- a free-standing (001) film of 6 cation layers cut from polar orthorhombic (Pca21) HfO2, polar axis c, with 2 × (O added as a peroxide) on each face per 26 Å² cell, faces named by its polarization as cut: r2SCAN on r2SCAN+rVV10 geometries (remark: not checked against measurements; the film left that phase as it relaxed, and what it became depends on the search; rough, as the bare film leaves this phase) peroxide formation energy per added O, referenced to the clean slab and O2 (negative = exothermic) 0.330 eV
- an O vacancy with added 2 H near the interface of amorphous HfO2 on amorphous SiO2 (model 2), 1.0 Å into the amorphous HfO2 from interface 1: HSE (remark: one site in one model; this method missed its lab check) isotropic Hf-177 hyperfine coupling constant of the atom with the largest spin density, charge state +1 47.2 MHz
- interstitial O near the interface of Al2O3 on 4H-SiC(0001), 0.4 Å into the amorphous Al2O3 from interface 2, the C face, (000-1), of 4H-SiC against Al2O3, bonded to 1 C + 2 Si at charge +2, bonded to 1 Al + 1 C at charge -2: HISS (remark: one site in one model; includes a wider rearrangement of the stack; involves a charge that breaks a bond of the interface's own; not converged with the cell's size; the same calculation in HSE06 missed its lab check) U_eff (q = 0) 2.66 eV, U_eff (q = -1) -1.77 eV
- reaction Ru(dmbd)(CO)3* → Ru(CH3C(CH)C(CH2)CH3)(CO)3* + H* on Ru(10-15) precovered with 11.8 H per nm², 1.69 nm² cell, dmbd: 2,3-dimethylbutadiene: rev-vdW-DF2 (remark: this method missed its lab check on clean surfaces' barriers; an adsorbed state may be short-lived; it may split as it lands) activation barrier relative to the adsorbed reactant 0.84 eV